First-principles data

PBEsol predicts that CaMnSiCO6 (R3) has a shear modulus (Hill average) of 29.09 GPa, a Young's modulus (Hill average) of 78.50 GPa, a highest zone-centre vibration of the computed cell of 1354 cm⁻¹, a largest spin moment on one atom of 4.276 μB, an energy of mixing from CaMnC2O6 and CaMnSi2O6 in the R-3 structure of 30.78 meV/atom and a Poisson's ratio (Hill average) of 0.349.

PET-MAD-S 1.6+D3(BJ) (machine-learned potential) predicts that K4InI5 (I4/m) has a shear modulus (Hill average) of 6.69 GPa, a Young's modulus (Hill average) of 17.30 GPa, an elastic constant C11 of 31.51 GPa, an elastic constant C12 of 7.25 GPa, an elastic constant C13 of 2.49 GPa and an elastic constant C33 of 37.29 GPa.

PET-OMAD-S (machine-learned potential) predicts that Zr2PtPdGa2 (P-6m2) has a shear modulus (Hill average) of 47.92 GPa, a Young's modulus (Hill average) of 128.2 GPa, an elastic constant C11 of 254.2 GPa, an elastic constant C12 of 114.6 GPa, an elastic constant C13 of 103.1 GPa and an elastic constant C33 of 126.3 GPa.

PET-OMAD-S (machine-learned potential) gives Sc4PbGe3 (Cm) a shear modulus (Hill average) of 47.56 GPa, a Young's modulus (Hill average) of 120.5 GPa, a highest zone-centre vibration of the computed cell of 273.0 cm⁻¹, an energy of mixing from ScPb and ScGe in the Cmcm structure of 71.68 meV/atom, a Poisson's ratio (Hill average) of 0.267 and a longitudinal speed of sound in a polycrystal of 4.890 km/s.

Stillinger-Weber (force field) predicts that Zn6S2Se3Te (P3m1) has a shear modulus (Hill average) of 34.73 GPa, a Young's modulus (Hill average) of 91.80 GPa, an elastic constant C11 of 144.8 GPa, an elastic constant C12 of 70.26 GPa, an elastic constant C13 of 55.14 GPa and an elastic constant C33 of 125.7 GPa.

PBEsol predicts that Cu4Fe2SiGeS8 (Pm) has a shear modulus (Hill average) of 32.13 GPa, a Young's modulus (Hill average) of 85.91 GPa, a largest spin moment on one atom of 3.006 μB, a Poisson's ratio (Hill average) of 0.337, a longitudinal speed of sound in a polycrystal of 5.531 km/s and a transverse speed of sound in a polycrystal of 2.742 km/s.

PET-MAD-S 1.6 (machine-learned potential) gives In3PAsSb (P3m1) a shear modulus (Hill average) of 24.25 GPa, a Young's modulus (Hill average) of 63.15 GPa, an elastic constant C11 of 88.35 GPa, an elastic constant C12 of 36.65 GPa, an elastic constant C13 of 32.06 GPa and an elastic constant C33 of 101.0 GPa.

PET-OMat-S (machine-learned potential) predicts that Pb2SnSTe2 (P-3m1) has a shear modulus (Hill average) of 20.93 GPa, a Young's modulus (Hill average) of 53.80 GPa, an elastic constant C11 of 68.54 GPa, an elastic constant C12 of 23.88 GPa, an elastic constant C13 of 33.67 GPa and an elastic constant C33 of 56.11 GPa.